We ran r2SCAN on beta-hafnium molybdate and found that its depth of the self-trapped hole's level is 1.73 eV, its hole self-trapping energy is 0.54 eV and its depth of the level of a hole self-trapped on O is 1.73 eV.

When AlTaO4 [C2/m] is calculated with r2SCAN, the depth of the self-trapped hole's level is 2.07 eV and the hole self-trapping energy is 0.709 eV.